Calculations on interstitial O in a Mo(110)/m-HfO2(010)/Mo(110) stack (separation of 1.4 Å from the electrode's top atomic plane facing interface 2, areal concentration 9.4×10¹³ cm⁻²) with LAK (remark: one site in one model) yield a number of electrons transferred from the defect to the electrode (Bader) of -0.90 and a net atomic charge of O from Bader analysis of -1.36 e.

Calculations on an O atom (bonded to 2 In and 1 Ga; 3.44 Å from the defect) at interstitial H (charge -1; as H on metal; nearest metals Zn at 1.7 Å, Ga at 1.7 Å, Ga at 3.1 Å, In at 3.4 Å and In at 3.4 Å) in a-InGaZnO4 with DFT (r2SCAN) (remark: not checked against measurements; a learned potential made the glass; usually not the lowest form at this charge; includes a lasting rearrangement of the glass; without the cell's charged background, about 0.2 eV higher per unit of positive charge; with the core hole its sign may differ) yield an O 1s binding energy shift in the initial-state approximation, relative to the O mean in the pristine film of -0.03 eV and a ΔEB(O 1s, initial state) with respect to the same site in the defect-free cell of -0.07 eV.

Calculations on the reaction O-H* + Ru(dmpd)2 → O-Ru(dmpd)* + Hdmpd (Ru(dmpd)2 = bis(2,4-dimethylpentadienyl)ruthenium) on hydroxylated m-ZrO2(-111) with 4.5 × 10¹⁴ bridging OH/cm² (1.33 nm² of surface per supercell) with r²SCAN+rVV10 yield a bond distance of the new Ru-O bond in the final state of 1.90 Å.

With PBE0-D3(BJ)//ωB97X-D3(BJ), we obtain for the gas-phase dissociative electron attachment e⁻ + 1-C4H8 → allyl + CH3⁻ (parent molecule: 1-butene, allyl: allyl radical) (remark: not checked against measurements) a thermochemical threshold at 0 K of 3.12 eV.

With r²SCAN ΔSCF on r²SCAN+rVV10 geometries, we obtain for a Cl atom (bonded to Cl, and to Ir of the surface) of intact adsorbed Cl2 on Ir(111)-(2×2)-O (θ = 1/4, fcc sites) (adsorbate coverage of 0.98 per nm²) (remark: at best metastable, as a reacted form is lower) a Cl 2p3/2 core-level binding energy (CLBE, Fermi-level reference, aligned to one measured peak) of 198.23 eV.

Calculations on a substitutional phosphorus impurity at the nitrogen site in cubic BN (F-43m) with hybrid DFT (HSE06) (remark: the host's gap may be too narrow) yield an ε(1+/0) − Ev of 0.35 eV and an Ec − ε(1+/0) of 5.44 eV.

With r²SCAN+rVV10, we obtain for the band of the O-H stretch of weakly hydrogen-bonded OH bonded to Hf and Si (one mode per cell) at the reacting site after the step Hf-O-H* + HfCl4 → Hf-O-HfCl3* + HCl (earlier: HfCl4 binds at O-H and loses Cl as HCl, then H2O replaces the grafted group's Cl with OH, releasing HCl (three times)) on Q³ α-cristobalite SiO2(101) surface (4.9 SiOH nm⁻²) (computational cell 1.6 nm² in area) (remark: such values missed their lab check in r2SCAN+rVV10; the product may have lower forms) a wave number (harmonic) of 3543 cm⁻¹ and a harmonic frequency of the deuterated isotopologue (D replacing H) of 2580 cm⁻¹.

With one-shot HSE06 on r²SCAN+rVV10 orbitals and geometries, we obtain for a free-standing (111) film of 5 cation layers cut from monoclinic (P21/c) HfO2 (with 1 NH3 taken up on each face per 49 Å² cell) (remark: not checked against measurements; sensitive to the arrangement of H) a change in ionization potential relative to the bare film (from the bulk VBM, averaged over both surfaces) of -1.23 eV.